Computed values

Compound; Space group; System; Method; Remark; Result
Tl2AsBi; I-42d; +2.4% biaxial strain in the (110) plane; DFT-HSE06; -; density of states N(E) averaged over approximately EF ± 0.2 eV 0.093 states/eV per atom
Ti4N3O; Cmmm, orthorhombic; -; DFT-HSE06; -; density of states N(E) averaged over approximately EF ± 0.2 eV 0.277 states/eV per atom
PuSi3; Pm-3m; -; DFT-r2SCAN; "not the ground state; doubtful"; "density of states N(E) averaged over approximately EF ± 0.2 eV 1.013 states/eV per atom; Voigt–Reuss–Hill shear modulus 63.97 GPa; Young's modulus E in the Hill approximation 157.7 GPa; elastic constant C11 193.6 GPa; elastic constant C12 50.66 GPa; elastic constant C44 59.41 GPa"
copper indium diselenide; R-3m, rhombohedral; +3% biaxial strain in the (0001) plane, other dimensions held; DFT-HSE06; -; "density of states N(E) averaged over approximately EF ± 0.2 eV 0.229 states/eV per atom; average vF 3.536 10⁵ m/s; total energy per atom referenced to zero strain 17.91 meV per atom; average of the two in-plane principal stresses (tension taken as positive) 4.407 GPa"